| Formula | System | Functional | Result |
|---|---|---|---|
| gaseous SnF2 | - | PBE0-D3(BJ) | central-atom-to-ligand Sn-F distance 1.934 Å; central Sn atomic charge from intrinsic atomic orbitals 1.22 e; net atomic charge of the central tin atom by Bader partitioning 1.49 e |
| gaseous SnF(NH2)2⁺ | singlet, cation of: diamidofluorotin | ωB97X-D3(BJ) | d(Sn–F) 1.868 Å; distance between the central Sn atom and a coordinating N atom 1.916 Å; F–Sn–N interatomic angle 113 °; θ_N-Sn-N 134 ° |